{"formula": "L12 Zr3Al", "xc": "PET-OMAD-S (machine-learned potential)", "formation enthalpy [eV per atom]": -0.32}
{"formula": "Zr3NbN4", "sg": "No. 123", "xc": "DFT-PBEsol", "formation enthalpy [eV per atom]": -1.73}
{"formula": "WHfC2", "sg": "No. 187", "xc": "revTPSS", "remark": "doubtful: it includes the strain energy of another functional's geometry", "formation enthalpy [eV per atom]": -0.31}
{"formula": "TaRhCo2", "sg": "No. 123", "xc": "SevenNet-l3i5 (machine-learned potential)", "formation enthalpy [eV per atom]": -0.34}